At the HSEsol level, Mg6CuGa (I4/mmm) shows a calculated energy band gap of 0.0 eV.